DFT results

Crystal  Symmetry  Functional  Result
TiTa2Tc  F-43m  r2SCAN+rVV10  formation energy -0.17 eV/atom
LiBaSb  P-62m  HSE06 with spin-orbit coupling  excess of the least direct gap over the band gap by HSE06 with spin-orbit coupling 0.00 eV; narrowing of HSE06's band gap by spin-orbit coupling 0.12 eV
Mn3Ti5O12  P1  r2SCAN+U  formation energy -2.88 eV/atom
LiCuAl2S4  I-4  DFT-PBE  formation energy -1.05 eV/atom